Task: estimate the r²SCAN+rVV10 result for ThNiSi in #109.
Answer: cell volume per atom 19.2 Å3/atom

Q: What does r²SCAN+SOC give for Sc substituting for Nb in Nb2Zn3Ga in R-3m (1 in 8)?
A: The mean density of states in a window of roughly ±0.4 eV centred on EF is 0.458 states/eV per atom.

Q: What does r2SCAN meta-GGA give for a neutral germanium vacancy defect in VGeO₄ in #82 (30-atom supercell)?
A: The average outward displacement of the defect's nearest neighbors is 0.297 Å and the maximum host-atom displacement is 0.372 Å.

Task: estimate the r²SCAN+rVV10 result for Ti substituting for V in TaNb4VN6 in R3 (1 in 4).
Answer: energy of substitution -1.36 eV

Task: estimate the DFT-LDA result for Ir₄AgRh₂ in #38 (remark: doubtful: it includes the strain energy of another functional's geometry).
Answer: energy relative to the composition-weighted average of Ir₄Rh₃ and Ir₄Ag₃ in their I4/mmm forms 114.6 meV/atom

Task: estimate the r2SCAN meta-GGA result for a neutral gold vacancy defect (next to 10 Au and 2 Cu) in Au₅Cu in #189 (copper-rich, 36 atoms/cell).
Answer: defect formation energy 0.50 eV

Q: What does r²SCAN+D3(BJ) give for V₂Se in #129?
A: The cell parameter a is 3.130 Å, the cell length c is 9.482 Å, the ρ_calc is 6.467 g/cm^3, the average nearest-neighbor distance is 2.535 Å and the average bond length from Se to its 5 closest atoms is 2.526 Å.

Q: What does WC give for the (100) surface of CaAg2Ga2 in P4/nmm (8.6 Å film) (remark: doubtful: it includes the strain energy of another functional's geometry)?
A: The surface energy σ is 1.03 J/m².

Q: What does r2SCAN meta-GGA give for LaCoAs₂ in #12?
A: The mean density of states in a window of roughly ±0.4 eV centred on EF is 0.549 states/eV per atom, the spin polarization near the Fermi level is 6.52 % and the highest spin moment of any atom is 0.886 μ_B.

Q: What does GGA-PBEsol give for a (010)-oriented K₂CuNbSe₄ surface in #70 (13.4 Å slab)?
A: The calculated lowest direct bandgap is 1.418 eV.

Task: estimate the vdW-DF-cx result for a neutral molybdenum vacancy defect in NbMoNi₂Al₄ in #115 (32-atom cell, chemical potentials of the pure elements) (remark: doubtful: it includes the strain energy of another functional's geometry).
Answer: defect formation energy 0.71 eV

Task: estimate the BEEF-vdW result for a (101̄0)-oriented Zr₃RhPd₂Al₃ surface in #189 (12.4 Å slab).
Answer: mean density of states in a window of roughly ±0.2 eV centred on EF 0.796 states/eV per atom

Task: estimate the WC result for MgNiSi in #129.
Answer: ΔHf -0.43 eV/atom

Q: What does r²SCAN+rVV10 give for the (11-20) surface of TiCu2Al4 in R3m (5.6 Å film)?
A: The mean density of states in a window of roughly ±0.2 eV centred on EF is 0.476 states/eV per atom.

Task: estimate the HSE06 hybrid DFT result for RuIr₂Co₉ in #187.
Answer: highest spin moment of any atom 2.139 μ_B

Task: estimate the HSE06 hybrid DFT result for MgBePb₂P₄ in #82.
Answer: ΔHf -0.10 eV/atom